Simulation summary

Compound, System, Method, Remark, WF of the uncoated surface [eV]
clean Cu(111), "ordered monolayer of the carboxylic acid C7HF5O2 (R-COOH → RCOO* + ½ H2, R = pentafluorophenyl), coverage 2.6 molecules nm⁻², 1 per surface cell", optB88-vdW on rev-vdW-DF2 geometries, not checked against measurements; noisy by about 0.05 eV, 5.08